Simulation summary

InAlPSb in Pmm2, -2% biaxial strain in the (001) plane; PET-OMat-S (machine-learned potential); strain energy 5.423 meV atom⁻¹; ⟨σ∥⟩ (tension positive) -1.594 GPa
WS₂ (tungsten disulfide), two-dimensional (2D) nanosheet, +3% equibiaxial in-plane strain; revPBE; strain energy 26.51 meV atom⁻¹; average in-plane stress (tensile positive) 4.600 N/m
GeSi₄C in P3m1, #156, (0001) biaxial strain, ε = +2%; MACE-MPA-0 (machine-learned potential); strain energy 5.553 meV atom⁻¹; ⟨σ∥⟩ (tension positive) 2.555 GPa
ordered In₀.₇₅Ga₀.₂₅As in R3m, #160, (0001) biaxial strain, ε = -0.8%; r2SCAN; strain energy 1.374 meV atom⁻¹; ⟨σ∥⟩ (tension positive) -1.030 GPa